First-principles data

Compound, Symmetry, Theory, Energy of formation [eV per atom], experiment
Ni3Ge, Fm-3m, r²SCAN, -0.17, Ni3Ge (Pm-3m): formation enthalpy -117 kJ/mol
tetragonal Cu3AgPd5, I-4m2, GGA-PBEsol, 0.30, -